## glassy In2O3, O atom (bonded to 4 In; 2.96 Å from the defect) at interstitial H (charge -1; as H on metal; nearest metals In at 1.8 Å, In at 1.9 Å, In at 3.2 Å, In at 3.3 Å and In at 3.4 Å)
DFT-r2SCAN results
remark: such values missed their lab check; a learned potential made the glass; usually not the lowest form at this charge; includes a lasting rearrangement of the glass
¹⁷O QCC (C_Q): 2.59 MHz
quadrupole asymmetry parameter η: 0.85

## the gas-phase reaction Cr(CO)5(PF3) → Cr(CO)5 + PF3
a collision-limit estimate on r²SCAN-D4//PBE0-D3(BJ) results
remark: not checked against measurements
upper limit of log10 k∞ (k∞ in s⁻¹) at 200 °C: -0.6
upper limit of log10 k∞ (k∞ in s⁻¹) at 300 °C: 2.7
upper limit of log10 k∞ (k∞ in s⁻¹) at 400 °C: 5.1